We ran TPSSh on monoclinic ordered LiTa1.5Nb1.5O8 in No. 5 and found that its calculated band gap is 4.09 eV.
We ran WC on trigonal ordered Sc0.25Ga0.25Al0.5N in No. 156 (under an applied pressure of 3 GPa) and found that its cell volume per atom is 11.5 Å^3/atom.
We ran DFT (r2SCAN) on hexagonal Ti4Zn3 in No. 191 and found that its electronic DOS in a window of about ±0.2 eV centered on the Fermi energy is 1.164 states/eV per atom.
When TaV2SiC4 in P3m1 (+1% biaxial strain in the (10-10) plane) is calculated with DFT (r2SCAN), the lattice constant c is 10.79 Å, the theoretical density is 6.263 g/cm³, the mean NN distance is 1.949 Å, the min. C–1NN distance is 1.910 Å, the longest C–X distance (X = first-shell neighbor) is 2.071 Å and the relative change in the (10-10) interplanar spacing is -0.770 %.
We ran PET-OMat-S (machine-learned potential) on orthorhombic Mn4TlAl in No. 65 and found that its lowest ω_opt(Γ) (< 0 if imaginary) is 105.5 cm^-1.
We ran hybrid DFT (HSE06) on trigonal ordered Cd0.5Hg0.5S0.25Se0.75 in No. 156 and found that its theoretical density is 6.552 g/cm³, its mean NN distance is 2.626 Å, its cell parameter a is 4.313 Å, its lattice constant c is 14.08 Å and its avg. NN distance at the Hg site (4 neighbors) is 2.650 Å.
When rhombohedral InGa2Zn in No. 166 (in the unit cell of InGa2Al) is calculated with DFT (r2SCAN), the electronic DOS in a window of about ±0.2 eV centered on the Fermi energy is 0.379 states/eV per atom, the Fermi velocity averaged over the Fermi surface is 13.51 10⁵ m/s, the ħω_p (directional average) is 10.87 eV, the unscreened plasma energy in the basal plane is 10.89 eV, the Drude ħω_p (c-axis component) is 10.83 eV and the direction-averaged ρλ is 6.556 10⁻¹⁶ Ω m².
When monoclinic SrZnTeO5 in No. 15 is calculated with hybrid DFT (HSE06), the ω_max(Γ) of the simulation cell is 815.5 cm^-1.
We ran r²SCAN+D3(BJ) on trigonal Ta2HfSi3C6 in No. 156 and found that its electronic DOS in a window of about ±0.4 eV centered on the Fermi energy is 0.288 states/eV per atom.
When CaLaPrZn in I4/mmm is calculated with DFT (PBEsol) (remark: doubtful), the cell volume per atom is 30.8 Å^3/atom.
When Ra2AuInO4 in P4/mmm (+0.75% biaxial strain in the (110) plane) is calculated with PET-MAD-S 1.6 (machine-learned potential), the lowest ω_opt(Γ) (< 0 if imaginary) is 44.47 cm^-1.
When half-Heusler ZrRhBi (+2% equibiaxial strain in (001)) is calculated with PBEsol+DMFT, the largest paramagnetic-state d-shell local moment at long times is 0.000 Bohr magnetons and the largest instantaneous d-electron local moment is 1.164 Bohr magnetons.
When TlSbF4 in C2 (-2% biaxial strain in the (001) plane) is calculated with HISS (remark: without LO-TO splitting), the highest optical phonon frequency at Γ is 543 cm^-1.
When B2 RuSi is calculated with DFT-LDA, the electronic DOS in a window of about ±0.4 eV centered on the Fermi energy is 0.165 states/eV per atom.
We ran SevenNet-l3i5 (machine-learned potential) on orthorhombic ordered In0.8Ga0.2As in No. 44 and found that its polycrystalline shear modulus in the Voigt-Reuss-Hill approximation is 23.14 GPa, its Young's modulus (Voigt–Reuss–Hill average) is 60.28 GPa, its polycrystalline Poisson's ratio ν (Hill average) is 0.302, its empirically estimated Vickers hardness is 3.495 GPa, its longitudinal wave speed cL in a polycrystal is 3.934 km s⁻¹ and its speed of sound (shear waves, polycrystal) is 2.094 km s⁻¹.
When monoclinic CsVS2 in No. 15 (in the unit cell of CsVSe2) is calculated with PBEsol+DMFT, the largest paramagnetic-state d-shell local moment at long times is 1.333 Bohr magnetons, the largest instantaneous d-electron local moment is 2.140 Bohr magnetons and the mass enhancement m*/m is 3.176.
When tetragonal HfNbRuZn in No. 139 is calculated with PET-MAD-S 1.6 (machine-learned potential) (remark: doubtful: it relaxed to a cell whose proportions differ from the given one's by over 8%), the E_f is -0.28 eV/atom.
When orthorhombic Ta3GeC in No. 63 is calculated with hybrid DFT (HSE06), the electronic DOS in a window of about ±0.2 eV centered on the Fermi energy is 0.296 states/eV per atom.
When rhombohedral Ca2LaTaO6 in No. 148 is calculated with optB88-vdW, the cell volume per atom is 14.6 Å^3/atom.
When tetragonal Ni4AgAl5 in No. 123 is calculated with AM05, the electronic DOS in a window of about ±0.2 eV centered on the Fermi energy is 0.361 states/eV per atom.
We ran hybrid DFT (HSE06) on β-NaN3 and found that its calculated lowest direct band-gap energy E_dir is 5.897 eV.
When monoclinic TaW2C2 in No. 12 is calculated with DFT (PBEsol), the electronic DOS in a window of about ±0.4 eV centered on the Fermi energy is 0.392 states/eV per atom and the ω_max(Γ) of the simulation cell is 706.1 cm^-1.
When NiAuBi3 in P21/m is calculated with rev-vdW-DF2, the cell volume per atom is 24.8 Å^3/atom.
When orthorhombic LaAg2Pt3 in No. 65 is calculated with DFT (PBEsol) (remark: without LO-TO splitting), the highest optical phonon frequency at Γ is 253 cm^-1.